Calculations on the BiInSe2 (0 0 1) surface in C2/m, no. 12 (terminated by a half-occupied layer of Se, with BiSe beneath) with r²SCAN+rVV10 yield an E_vac − EF of 5.6 eV.
With r²SCAN, we obtain for the LaMgPd2Ge2 (10-10) surface in P-3m1, no. 164 (terminated by a half-occupied layer of LaMg, with PdGe beneath) an E_vac − EF of 3.1 eV.
Calculations on the (101) surface of Cu2TiS4 in Imma (ending in half a plane of S over S) with r²SCAN yield an E_vac − EF of 5.8 eV.
Calculations on the Ba3Cu2Ag4 (1 0 0) surface in C2/m, no. 12 (Ba-terminated, with Ag beneath) with r²SCAN yield an E_vac − EF of 2.3 eV.